DFT results

When monoclinic Ca3Ni2Sn4 (C2/m) is calculated with DFT (LDA) (remark: doubtful: it includes the strain energy of another functional's geometry), the formation energy is -0.6 eV/atom.